With HSE06 on r²SCAN geometries, we obtain for an O atom (bonded to 4 In; 3.65 Å from the defect) at interstitial H (charge +1; as a hydroxyl; nearest metals Zn at 2.6 Å, In at 2.7 Å, In at 3.0 Å, In at 3.0 Å and In at 3.0 Å) in amorphous In-Ga-Zn oxide (In:Ga:Zn = 2:1:1) (remark: such values missed their lab check; a learned potential made the glass; includes a lasting rearrangement of the glass) a ¹⁷O quadrupole coupling C_Q (eQV_zz/h) of -2.52 MHz.
Calculations on an O atom (bonded to 1 In and 2 Ga; 2.89 Å from the defect) at interstitial H (charge -1; as a hydroxyl; nearest metals Ga at 2.5 Å, In at 2.6 Å, Ga at 2.8 Å, In at 2.9 Å and Ga at 2.9 Å) in amorphous In-Ga oxide (In:Ga = 1:2) with r²SCAN (remark: such values missed their lab check; a learned potential made the glass; metals trap two of the electrons, and in HSE06 such forms are almost never as stable as charge +1; includes a lasting rearrangement of the glass) yield a ¹⁷O quadrupole coupling C_Q (eQV_zz/h) of 5.29 MHz and a ηQ of 0.60.
Calculations on an O atom (bonded to 3 Ga; 3.76 Å from the defect) at interstitial H (charge -1; as a hydroxyl; nearest metals In at 2.7 Å, In at 2.9 Å, Ga at 3.1 Å, Ga at 3.2 Å and In at 3.2 Å) in In-Ga-Zn oxide (amorphous, 1:2:1 metal atomic ratio) with r²SCAN (remark: such values missed their lab check; a learned potential made the glass; metals trap two of the electrons, and in HSE06 such forms are almost never as stable as charge +1; includes a lasting rearrangement of the glass) yield a ¹⁷O quadrupole coupling C_Q (eQV_zz/h) of 4.91 MHz and a ηQ of 0.65.
Calculations on an O atom (bonded to 1 In, 1 Ga and 2 Zn; 3.42 Å from the defect) at interstitial H (charge +1; as a hydroxyl; nearest metals Zn at 2.3 Å, Zn at 2.5 Å, Ga at 2.7 Å, Ga at 3.0 Å and In at 3.0 Å) in InGaZnO₄ quenched into the amorphous state at 270 K ps⁻¹ with HSE06 on r²SCAN geometries (remark: such values missed their lab check; a learned potential made the glass) yield a ¹⁷O quadrupole coupling C_Q (eQV_zz/h) of 3.80 MHz.
Calculations on an O atom (bonded to 4 Zn; 3.64 Å from the defect) at interstitial H (charge +1; as a hydroxyl; nearest metals Zn at 2.3 Å, Zn at 2.5 Å, Zn at 2.5 Å, Zn at 2.6 Å and Zn at 2.7 Å) in amorphous Ga-Zn oxide (Ga:Zn = 1:5) with r²SCAN (remark: such values missed their lab check; a learned potential made the glass) yield a ¹⁷O quadrupole coupling C_Q (eQV_zz/h) of -1.54 MHz and a ηQ of 0.67.
With HSE06 on r²SCAN geometries, we obtain for an O atom (bonded to 2 In and 2 Ga; 2.91 Å from the defect) at an O vacancy holding one H (charge -1; as H on metal; the missing O was bonded to 1 In and 2 Ga; nearest metals In at 1.5 Å, Ga at 2.1 Å, Ga at 2.1 Å, In at 3.2 Å and Ga at 3.4 Å) in amorphous indium gallium oxide with an atomic In:Ga ratio of 2:1 (remark: such values missed their lab check; a learned potential made the glass; the structure isn't a minimum in HSE06; it may ionize in a larger cell; metals trap two of the electrons, and in HSE06 such forms are almost never as stable as charge +1) a ¹⁷O quadrupole coupling C_Q (eQV_zz/h) of 1.78 MHz.
With LAK on r²SCAN geometries, we obtain for an O atom (bonded to 2 In and 1 Ga; 2.86 Å from the defect) at an O vacancy (charge 0; the missing O was bonded to 3 In; nearest metals In at 1.8 Å, In at 2.0 Å, In at 2.5 Å, Zn at 3.4 Å and Ga at 3.5 Å) in In-Ga-Zn oxide (amorphous, 2:3:1 metal atomic ratio) (remark: such values missed their lab check; a learned potential made the glass) a ¹⁷O quadrupole coupling C_Q (eQV_zz/h) of 5.84 MHz.
With r²SCAN, we obtain for an O atom (bonded to 1 In and 2 Ga; to 2 In and 2 Ga without the defect; 2.66 Å from the defect) at an O vacancy (charge +2; the missing O was bonded to 1 In, 2 Ga and 1 Zn; nearest metals In at 2.3 Å, Ga at 2.3 Å, Ga at 2.4 Å, Zn at 2.9 Å and Ga at 3.0 Å) in In-Ga-Zn oxide (amorphous, 3:2:1 metal atomic ratio) (remark: such values missed their lab check; a learned potential made the glass) a ¹⁷O quadrupole coupling C_Q (eQV_zz/h) of 4.40 MHz and a ηQ of 0.23.